[LDA] BLaRh3Si (P-6m2, No. 187): bulk modulus B = 210 GPa
[r²SCAN] La3PS2 (Immm, No. 71): bulk modulus B = 81 GPa
[r²SCAN] barium scandium hafnium oxide (Ba2ScHfO6) (Fm-3m, No. 225): bulk modulus B = 145 GPa
[r²SCAN+rVV10] AsCdSb (I212121, No. 24): bulk modulus B = 39 GPa
[r²SCAN+rVV10] cesium indium oxide (Cs6InO3) (C2/m, No. 12): bulk modulus B = 4 GPa
[r²SCAN] AlSi (P-1): bulk modulus B = 70 GPa
[r²SCAN] barium platinum oxide (Ba2PtO3) (Immm, No. 71): bulk modulus B = 101 GPa
[r²SCAN+rVV10] BiCd2SbI4 (R3m): bulk modulus B = 19 GPa
[r²SCAN] silver cadmium tin oxide (Ag2CdSnO4) (C2/m, No. 12): bulk modulus B = 112 GPa
[r²SCAN+rVV10] thallium indium fluoride (TlIn3F6) (P4/mmm, No. 123): bulk modulus B = 56 GPa
[r²SCAN+rVV10] CaI2Te3Y3 (R3m, No. 160): bulk modulus B = 32 GPa
[r²SCAN] Y-Ga-Pb compound Y2GaPb5 (P4/mmm, No. 123): bulk modulus B = 56 GPa